| formula | case | functional | remark | result |
|---|---|---|---|---|
| initially bare amorphous InGaZnO4, after replacing 1.7 O per nm² by 2 F each | reaction O(surface) + 2 HF(g) → 2 F(surface) + H2O(g), 1.16 nm² cell | (RPA+rSE)@PBEsol//r2SCAN+rVV10 | not checked against measurements; one patch of a glass that a learned potential made | mean reaction energy (from zero up to this coverage) -2.03 eV |
| bare Cu(100) | ordered monolayer of the phosphonic acid C4H11O3P (R-PO(OH)2 → RPO3H* + ½ H2, R = butyl), 4.51 molecules per nm², 2 per cell | rev-vdW-DF2 | this kind of calculation missed its lab check | monolayer thickness (from the uncoated surface's top atom to the molecules', not counting H) 7.2 Å |
| isolated Ru adatom on Ru(0001) with in-surface Cu at a concentration of 1/4 ML | - | transition-state theory on RPBE with r2SCAN+rVV10's prefactor | not checked against measurements; the added element's arrangement is assumed | rate per path of hopping in the easiest direction (25 °C) 1.8e-09 s⁻¹; rate per path of hopping in the easiest direction (100 °C) 3.7e-05 s⁻¹; rate per path of hopping in the easiest direction (250 °C) 3.1 s⁻¹; rate per path of hopping in the easiest direction (400 °C) 1600 s⁻¹ |
| transition state of the gas-phase silylation Ru(EtCp)(dmpd) + SiH4 → Ru(SiH3)(dmpd) + EtCpH | singlet path; EtCpH: 1-ethylcyclopentadiene, dmpd: 2,4-dimethylpentadienyl | ωB97X-D3(BJ) | - | Ru-C distance (breaking bond) 2.09 Å; Ru-C Mayer bond order (breaking bond) 1.65; H-Si distance (breaking bond) 2.24 Å; H-Si Mayer bond order (breaking bond) 0.15; Ru-Si distance (forming bond) 2.36 Å; Ru-Si Mayer bond order (forming bond) 0.82 |